At the harmonic transition-state theory on RPBE//rev-vdW-DF2 level, the reaction CH3CH2CH3* → CH3CH2CH2* + H* on Al/Rh-terminated RhAl(110) shows a log10 k$_b$ (s⁻¹ per site, unit coverages) at 300 °C of 9.2 and a log10 of the reactive uptake coefficient per gas-surface collision at T = 300 °C of -13.3. According to harmonic transition-state theory on RPBE//rev-vdW-DF2, the step AlH(CH$_3$)$_2$Cl* + Cu* → Al(CH$_3$)$_2$Cl* + CuH* on the Al-terminated (001) facet of the θ phase of CuAl$_2$ has a log10 k$_b$ (s⁻¹ per site, unit coverages) at 300 °C of 7.7.